IrPdSi2 [P21/m], (010) surface, 3.5 Å film / PBEsol / density of states within about 0.2 eV of the Fermi level 0.536 states/eV per atom
hafnium zirconium oxide (HfZr₃O) [R3̄m], oxygen-site selenium, 1 of 7 replaced / HSE06 / density of states within about 0.4 eV of the Fermi level 0.527 states/eV per atom
S₂TeZn₃ [P3m1] / r2SCAN / volume 22.4 Å³ per atom
Fe3Al2Si [P63/mmc], (10-10) surface, 12.4 Å film / r2SCAN / net moment 0.99 μB per atom
Ta-Al compound Ta₂Al [I4/mcm], (101) facet, 5.9 Å thick / PBEsol / surface energy 2.53 J/m²
Rh-In compound RhIn₂, thin (101̄0)-oriented layer, ca. 13 Å thick, outermost indium exchanged for aluminum / PBEsol / work function 4.40 eV
CSc₃Si [Pm3̄m], silicon-site aluminum, 1 of 7 replaced / GAM (remark: doubtful: it includes the strain energy of another functional's geometry) / substitution energy -0.06 eV
potassium sodium palladium selenide (KNaPdSe₂) [Cmc2₁], (110) facet, 3.6 Å thick / PBEsol / electron affinity 2.59 eV
V-Ru compound VRu₃ [Pm3̄m], (111) facet, 10.8 Å thick / PBEsol / work function 4.90 eV
Zr5Pb3Te [P63/mcm], neutral Zr vacancy (7-fold site), 36-atom cell, from the pure elements / r2SCAN / defect formation energy 1.28 eV
C11b Cr2Al [I4/mmm], Re substituting for Cr, 1 in 18 / AM05 (remark: doubtful: it includes the strain energy of another functional's geometry) / substitution energy -0.18 eV
Co-Fe compound CoFe [Pm3̄m], (110) facet, 7.9 Å thick / LDA / work function 5.25 eV